Calculated properties

La2CuInSe5 [Pnma] was studied in r²SCAN, where its electron density of states mass equals 0.39 m_e, its effective density of conduction states at 300 K equals 6.2e+18 per cm³, its distance to the next conduction band equals 0.00 eV, its hole mass equals 2.1 m_e, its hole density of states mass equals 2.1 m_e and its effective density of valence states at 300 K equals 7.7e+19 per cm³.
Within r²SCAN, Nb4V2C3P3 [C2/c] is found to have a states at the Fermi level per eV per atom of its element (Nb 4d) of 0.45, a states at the Fermi level per eV per atom of its element (V 3d) of 1.07, a states at the Fermi level per eV per atom of its element (C 2p) of 0.073 and a states at the Fermi level per eV per atom of its element (P 3p) of 0.12.
Within HSE, Tl2MnSnSe4 [I-42m] is found to have a calculated band gap of 1.04 eV.
Within r²SCAN+U, Cs2KCeBr6 [Fm-3m] is found to have a magnetisation of 0.027 T.
Within r²SCAN shifted to the HSE06 gap, Na2BeSe2 [Ibam] is found to have a refractive index at long wavelengths of 2.11, an electronic permittivity of 4.47, a refractive index at 589 nm of 2.20, a birefringence at long wavelengths of 0.070, a birefringence at 589 nm of 0.079 and a Abbe number of 18.
Ca2Rh3ZnAs4 [P-4m2] was studied in r²SCAN, where its states at the Fermi level equals 0.51 per eV per atom.
Ni3Ga2Al [P-3m1] was studied in r²SCAN, where its plasma frequency equals 7.10 eV, its rms Fermi velocity equals 7.60 ×10⁵ m/s, its resistivity times mean free path equals 7.55 ×10⁻¹⁶ Ω m², its lowest plasma frequency equals 7.09 eV, its highest plasma frequency equals 7.12 eV and its resistivity times mean free path along best axis equals 7.51 ×10⁻¹⁶ Ω m².
Mn3Pt12Au [P4/mmm] was studied in r²SCAN, where its sizes of spin moments (with spin-orbit coupling, Mn) equals 4.05 μB.
Within HSE, BaMo6Te3S3 [P-6] is found to have a calculated band gap of 0.11 eV.
Within r²SCAN, LiAu3Sn4 [P63mc] is found to have an interband ε2 (0.5 eV) of 74, an interband ε2 (0.75 eV) of 91, an interband ε2 (1 eV) of 50, an interband ε2 (1.25 eV) of 50, an interband ε2 (1.5 eV) of 42 and an interband ε2 (2 eV) of 29.
Zr3Mn8Zn [P3m1] was studied in r²SCAN, where its bulk modulus equals 77 GPa.
Tl2MgUSe4 [P2/m] was studied in r²SCAN+rVV10, where its volume equals 27.6 Å³/atom.
Within r²SCAN, Hf4CoNiP2 [Pm] is found to have an electrons per atom (filled shells, P 3p) of 3.8 and a band centre from the Fermi level (filled shells, P 3p) of -4.58 eV.
BiScS2 [R-3m] was studied in r²SCAN, where its states at the Fermi level per eV per atom of its element (Bi 6s) equals 0.020, its states at the Fermi level per eV per atom of its element (Bi 6p) equals 0.46, its states at the Fermi level per eV per atom of its element (Sc 3d) equals 0.024 and its states at the Fermi level per eV per atom of its element (S 3p) equals 0.016.
Within r²SCAN, Ca3IrAl3Si2 [P-62m] (remark: metallic, and in good metals electrons carry most of the heat) is found to have an electronic thermal conductivity by Wiedemann Franz at 300 K of 13 W/(m K), a bulk over shear modulus of 1.62, a longitudinal sound speed of 5.89 km/s, a transverse sound speed of 3.43 km/s, a mean sound speed of 3.80 km/s, a Debye temperature of 419 K and a minimum lattice thermal conductivity of 0.97 W/(m K).
Cs3PaSe3 [C2/m] was studied in r²SCAN+rVV10, where its mean Bader basin volume (Cs) equals 41.6 Å³, its mean Bader basin volume (Pa) equals 27.1 Å³ and its mean Bader basin volume (Se) equals 47.5 Å³.
La2Ni4ZnP3 [P-4m2] was studied in r²SCAN, where its electrons per atom (filled shells, Zn 3d) equals 9.9, its band centre from the Fermi level (filled shells, Zn 3d) equals -7.77 eV, its electrons per atom (filled shells, P 3p) equals 3.9 and its band centre from the Fermi level (filled shells, P 3p) equals -4.20 eV.
LaBiS [P4/nmm] was studied in r²SCAN+rVV10, where its quadrupole coupling size (Bi) equals 910 MHz, its highest NQR line (Bi) equals 152 MHz, its field gradient Vzz (S) equals -3.46 ×10²¹ V/m², its field gradient's asymmetry (S) equals 0.00, its quadrupole coupling size (S) equals 5.80 MHz and its highest NQR line (S) equals 2.90 MHz.
Sr2ZnHfSe5 [Cmc21] was studied in r²SCAN+rVV10, where its electron density of states mass equals 0.86 m_e, its effective density of conduction states at 300 K equals 2e+19 per cm³, its distance to the next conduction band equals 0.22 eV, its hole mass equals 0.82 m_e, its hole density of states mass equals 0.93 m_e and its effective density of valence states at 300 K equals 2.2e+19 per cm³.
Within r²SCAN+rVV10, CsHg2AlSe4 [I222] is found to have an electron density of states mass of 0.28 m_e, an effective density of conduction states at 300 K of 3.7e+18 per cm³, a distance to the next conduction band of 2.35 eV, a hole mass of 2.2 m_e, a hole density of states mass of 2.2 m_e and an effective density of valence states at 300 K of 8e+19 per cm³.
Within r²SCAN, RbPoO2(OH) [P-1] is found to have an electron mass (at 20° from [101]) of 0.54 m_e, an electron mass (at 6° from [11−1]) of 1.2 m_e and an electron mass (at 14° from [011]) of 2.6 m_e.
CaMg5Rh6 [Immm] was studied in r²SCAN, where its absorption of a small sphere in water (400 to 700 nm) equals 27 μm²/μm³ and its absorption of a small sphere in water (700 to 1350 nm) equals 5.8 μm²/μm³.
SrPdPt2Ga2 [P-3m1] was studied in r²SCAN, where its unscreened plasma energy of free electrons equals 5.82 eV, its least unscreened plasma energy over polarisations equals 4.03 eV, its lowest plasmon equals 12.00 eV, its plasmonic quality −ε1/ε2 at 633 nm equals 0.21, its sunlight absorbed by an opaque piece equals 35 % and its daylight through a 10 nm film equals 36 %.
CoCrV4O12 [P1] was studied in r²SCAN+U shifted to the HSE06 gap, where its refractive index at long wavelengths equals 2.23, its electronic permittivity equals 4.97, its refractive index at 589 nm equals 2.38, its birefringence at long wavelengths equals 0.165, its birefringence at 589 nm equals 0.366 and its onset of direct absorption at 1 per μm equals 1.65 eV.